First-principles data

harmonic transition-state theory on RPBE//rev-vdW-DF2 gives the reaction Si(CH3)(OC(CH3)(CHC(CH3)(O)))* → acac* + SiCH3* on Ru(0001) (acac: acetylacetonate) a log10(kf/s⁻¹) at 200 °C of 9.1, a log10(kf/s⁻¹) at 300 °C of 9.9, a log10(kf/s⁻¹) at 400 °C of 10.5 and a 300 °C reverse rate constant per site at unit coverages, log10(k/s⁻¹) of 7.8.
harmonic transition-state theory on r2SCAN+rVV10//rev-vdW-DF2 gives the reaction CCHCHCHC* → CHCHC* + CHC* on Si-terminated Mo3Si(110) (remark: the same calculation in rev-vdW-DF2 missed its lab check on barriers) a log10(kf/s⁻¹) at 200 °C of 0.9, a log10(kf/s⁻¹) at 300 °C of 2.9, a log10(kf/s⁻¹) at 400 °C of 4.4 and a 300 °C reverse rate constant per site at unit coverages, log10(k/s⁻¹) of 1.6.
harmonic transition-state theory on RPBE//rev-vdW-DF2 gives the reaction SiBr(CH3)3* → Si(CH3)3* + Br* on Mo(110) (remark: the reactant is unbound in this method, so this means little) a log10(kf/s⁻¹) at 200 °C of 7.9, a log10(kf/s⁻¹) at 300 °C of 8.7 and a log10(kf/s⁻¹) at 400 °C of 9.2.
harmonic transition-state theory on rev-vdW-DF2 gives CH3NH2(ads) → CH3(ads) + NH2(ads) on Si-terminated t-MoSi2(112) (remark: this method missed its lab check on barriers) a log10(kf/s⁻¹) at 200 °C of -3.7, a log10(kf/s⁻¹) at 300 °C of -0.8, a log10(kf/s⁻¹) at 400 °C of 1.3, a 300 °C reverse rate constant per site at unit coverages, log10(k/s⁻¹) of -12.9 and a reactive sticking coefficient at 300 °C (log10) of -7.1.